Al6 O12 Sr4 Te1 (space group I-43m) by DFT (r2SCAN) → formation energy -3.2 eV per atom